First-principles data

Calculations on AlCoMo2 in No. 216 with DFT-PBE yield a lattice constant a of 6.092 Å.